Task: estimate the LDA result for the (010) surface plane of CaNiAl (space group Pbcm) (film thickness 15.0 Å).
Answer: density of states within about 0.2 eV of the Fermi level 0.572 states/eV per atom

Task: estimate the SOGGA result for the (010) surface plane of MgPtPd4 (space group Cmmm) (film thickness 17.4 Å).
Answer: density of states within about 0.2 eV of the Fermi level 1.119 states/eV per atom

Q: What does optPBE-vdW give for the (010) surface of ZrTi4Mn (space group C2/m) (8.9 Å film)?
A: The density of states within about 0.2 eV of the Fermi level is 1.418 states/eV per atom.

Q: What does MS-B86bl give for a (110) film of Zr2NbIn (about 12 Å thick, with Pb for the outermost In)?
A: The density of states within about 0.2 eV of the Fermi level is 1.149 states/eV per atom.

Q: What does r2SCAN+D3(BJ) give for NiV2Se6 (space group C2/m)?
A: The density of states within about 0.2 eV of the Fermi level is 0.288 states/eV per atom.

Task: estimate the rMS-RPBEl result for the (100) surface of Hf2TaSi2 (space group P4/mbm) (16.9 Å film).
Answer: density of states within about 0.2 eV of the Fermi level 0.606 states/eV per atom

Q: What does PBEsol give for the (001) surface plane of YScPd (space group Pnma) (film thickness 8.3 Å)?
A: The density of states within about 0.2 eV of the Fermi level is 1.274 states/eV per atom.

Q: What does r2SCAN+D4+SOC give for a free-standing 2D crystal of Bi3Te4 (space group R-3m) (1 monolayer)?
A: The density of states within about 0.2 eV of the Fermi level is 0.419 states/eV per atom.

Q: What does SOGGA give for a film with its surfaces parallel to the (110) planes of Hf5RuRh4 (about 9 Å thick, with cobalt in place of the outermost rhodium)?
A: The density of states within about 0.2 eV of the Fermi level is 0.635 states/eV per atom.

Task: estimate the r2SCAN result for the (11-20) surface plane of AsTe2 (space group P-3m1) (film thickness 14.5 Å).
Answer: density of states within about 0.2 eV of the Fermi level 0.529 states/eV per atom

Task: estimate the HSE06 result for the (11-20) surface plane of TiTaNb2C3 (space group R3m) (film thickness 7.8 Å).
Answer: density of states within about 0.2 eV of the Fermi level 0.367 states/eV per atom

Task: estimate the SG4 result for the (101) surface plane of Ti4IrRh (space group P4/mmm) (film thickness 8.7 Å).
Answer: density of states within about 0.2 eV of the Fermi level 0.904 states/eV per atom

Task: estimate the r2SCAN result for the (11-20) surface plane of VTa2NbC4 (space group R3m) (film thickness 6.2 Å).
Answer: density of states within about 0.2 eV of the Fermi level 0.465 states/eV per atom

Task: estimate the BEEF-vdW result for Hf3Co2NiSi3 (space group P3m1).
Answer: density of states within about 0.2 eV of the Fermi level 0.298 states/eV per atom

Task: estimate the PBEsol result for the (001) surface of CeO (space group Fm-3m) (12.3 Å film).
Answer: density of states within about 0.2 eV of the Fermi level 2.239 states/eV per atom

Task: estimate the r2SCAN+SOC result for the (100) surface plane of Rh3In (space group I4/mmm) (film thickness 5.9 Å).
Answer: density of states within about 0.2 eV of the Fermi level 1.226 states/eV per atom

Task: estimate the optB88-vdW result for the (100) surface plane of Hf2Nb3C2N3 (space group C2/m) (film thickness 9.2 Å).
Answer: density of states within about 0.2 eV of the Fermi level 0.556 states/eV per atom

Task: estimate the rMS-RPBEl result for Y3CoAl3Sn2 (space group P-62m).
Answer: density of states within about 0.2 eV of the Fermi level 0.321 states/eV per atom

Task: estimate the PBEsol result for the (10-10) surface of BaRh2In (space group R-3m) (8.0 Å film).
Answer: density of states within about 0.2 eV of the Fermi level 0.701 states/eV per atom

Task: estimate the MS1 result for the (100) surface of FeCo5Zn2 (space group I4/mmm) (9.8 Å film).
Answer: density of states within about 0.2 eV of the Fermi level 0.483 states/eV per atom, spin polarisation near the Fermi level -30.20 % and largest spin moment on one atom 2.941 μB

Q: What does HSEsol give for a film with its surfaces parallel to the (010) planes of Sc5HfZn6 (~14 Å thick ({110} of the parent cubic lattice), outermost Sc replaced by Y)?
A: The density of states within about 0.2 eV of the Fermi level is 0.715 states/eV per atom.

Q: What does HSE06 give for the (010) surface plane of NbPdSi (space group Pnma) (film thickness 5.6 Å)?
A: The density of states within about 0.2 eV of the Fermi level is 0.492 states/eV per atom.

Q: What does HSE06 give for BaIr (space group P63/mmc)?
A: The density of states within about 0.2 eV of the Fermi level is 1.092 states/eV per atom.

Task: estimate the r2SCAN result for the (100) surface plane of ordered In0.25Ga0.75 (space group I4/mmm) (film thickness 6.1 Å) (remark: doubtful).
Answer: density of states within about 0.2 eV of the Fermi level 0.372 states/eV per atom